Within r2SCAN, tetragonal TbV4Fe8 [I4/mmm] is found to have a ρλ along the worst axis of 25.2 ×10⁻¹⁶ Ω m² and a transport spin polarization of 58 %. Sr2AuGeSi2 [Fmmm] was studied in r2SCAN, where its average atomic basin volume of strontium from Bader analysis equals 19.4 Å³, its average atomic basin volume of gold from Bader analysis equals 30.5 Å³, its average atomic basin volume of germanium from Bader analysis equals 27.1 Å³ and its average atomic basin volume of silicon from Bader analysis equals 23.9 Å³. Within r2SCAN, tetragonal Sc4MnAg3 [P4/mmm] is found to have a net magnetic moment μ of 0.0 μB/atom. Within r2SCAN, hexagonal CuSCN [P63mc] is found to have a ⟨q_Bader⟩(Cu) of 0.66 e, a ⟨q_Bader⟩(C) of 0.61 e, a ⟨q_Bader⟩(N) of -1.36 e and a ⟨q_Bader⟩(S) of 0.08 e. Ti6Ni2N [C2/m] was studied in r2SCAN, where its bare Drude plasma energy equals 2.66 eV, its minimum unscreened ħω_p over polarizations equals 2.22 eV, its lowest plasmon frequency equals 15.34 eV, its −ε1/ε2 at 633 nm equals 0.14, its solar energy absorption of an opaque layer equals 42 % and its visible light transmittance of a 10 nm film equals 25 %. triclinic C6H6BiCl4N3 [P-1] was studied in r2SCAN+rVV10 shifted to the HSE06 gap, where its energy at which direct absorption first reaches 1 per micrometre equals 4.00 eV, its calculated onset–gap separation (E_onset − E_gap) equals 0.12 eV, its energy at which direct absorption first reaches 10 per micrometre equals 4.20 eV, its absorption coefficient at 589 nm from direct transitions equals 0.00 per μm and its η_max of an ideal 0.5 μm thick solar cell (direct transitions only) equals 0.0 %. tetragonal CaPd4As2 [P42/mnm] was studied in r2SCAN, where its Vzz at the Ca nucleus equals -1.42 ×10²¹ V/m², its η of the EFG at Ca equals 0.45, its Ca NQCC (absolute value) equals 1.41 MHz, its highest NQR transition frequency for Ca equals 0.295 MHz, its Vzz at the As nucleus equals -5.00 ×10²¹ V/m² and its η of the EFG at As equals 0.97. orthorhombic Zr7As2P2 [Imm2] was studied in r2SCAN, where its ρλ along the worst axis equals 46.9 ×10⁻¹⁶ Ω m². tetragonal CaRh2GaGe [I4mm] was studied in r2SCAN, where its lightness in the CIE L*a*b* color space equals 76, its CIELAB red-green coordinate a* equals 2, its b* coordinate in CIELAB colour space equals 3 and its chroma C* equals 3. tetragonal Pd5CuAs [P4/mmm] was studied in r2SCAN, where its As 4p orbital occupancy per atom equals 3.3 and its occupied As 4p band center relative to the Fermi level equals -5.03 eV. Within r2SCAN, monoclinic Ca4Ni2RhC5 [C2/m] is found to have a Ca 3d partial density of states at the Fermi level per eV per Ca atom of 0.10, a Ni 3d partial density of states at the Fermi level per eV per Ni atom of 0.27, a Rh 4d partial density of states at the Fermi level per eV per Rh atom of 0.30 and a C 2p partial density of states at the Fermi level per eV per C atom of 0.16. C15 LuNi2 was studied in r2SCAN, where its Vzz at the Lu nucleus equals 0.00 ×10²¹ V/m², its Vzz at the Ni nucleus equals -3.81 ×10²¹ V/m², its η of the EFG at Ni equals 0.00, its Ni NQCC (absolute value) equals 14.9 MHz and its highest NQR transition frequency for Ni equals 7.46 MHz.